Calculated properties

Within the Boltzmann equation for a metal (r2SCAN, scaled by Ziman's formula, with PBEsol's spin-orbit correction), Sc4BiS2 (No. 63) is found to have a Ziman resistivity ρe-ph at T = 77 K of 12.07 uOhm cm. L12 TiPt3 (Pm-3m) was studied in the Boltzmann equation for a metal (r2SCAN, scaled by Ziman's formula, with PBEsol's spin-orbit correction), where its Ziman resistivity ρe-ph at T = 77 K equals 3.31 uOhm cm. Within the Boltzmann equation for a metal (r2SCAN, scaled by Ziman's formula, with PBEsol's spin-orbit correction), Ti2ReTc (No. 225) is found to have a Ziman resistivity ρe-ph at T = 77 K of 0.94 uOhm cm. C15 Laves phase TaV2 was studied in the Boltzmann equation for a metal (r2SCAN, scaled by Ziman's formula, with PBEsol's spin-orbit correction), where its Ziman resistivity ρe-ph at T = 77 K equals 12.02 uOhm cm. L12 TaRh3 (Pm-3m) was studied in the Boltzmann equation for a metal (r2SCAN, scaled by Ziman's formula, with PBEsol's spin-orbit correction), where its Ziman resistivity ρe-ph at T = 77 K equals 1.12 uOhm cm. Os2Al3 (I4/mmm) was studied in the Boltzmann equation for a metal (r2SCAN, scaled by Ziman's formula, with PBEsol's spin-orbit correction), where its Ziman resistivity ρe-ph at T = 77 K equals 3.03 uOhm cm. OsAl (No. 221) was studied in the Boltzmann equation for a metal (r2SCAN, scaled by Ziman's formula, with PBEsol's spin-orbit correction), where its Ziman resistivity ρe-ph at T = 77 K equals 1.35 uOhm cm. Within the Boltzmann equation for a metal (r2SCAN, scaled by Ziman's formula, with PBEsol's spin-orbit correction), CaLaPt2P2 (No. 164) is found to have a Ziman resistivity ρe-ph at T = 77 K of 3.29 uOhm cm. Sc3Bi2Te (No. 139) was studied in the Boltzmann equation for a metal (r2SCAN, scaled by Ziman's formula, with PBEsol's spin-orbit correction), where its Ziman resistivity ρe-ph at T = 77 K equals 5.27 uOhm cm. HfCd (No. 129) was studied in the Boltzmann equation for a metal (r2SCAN, scaled by Ziman's formula, with PBEsol's spin-orbit correction), where its Ziman resistivity ρe-ph at T = 77 K equals 4.21 uOhm cm. InHf3N2 (P63/mmc) was studied in the Boltzmann equation for a metal (r2SCAN, scaled by Ziman's formula, with PBEsol's spin-orbit correction), where its Ziman resistivity ρe-ph at T = 77 K equals 9.76 uOhm cm. Within the Boltzmann equation for a metal (r2SCAN, scaled by Ziman's formula, with PBEsol's spin-orbit correction), HfTaN (P4/nmm) is found to have a Ziman resistivity ρe-ph at T = 77 K of 4.23 uOhm cm.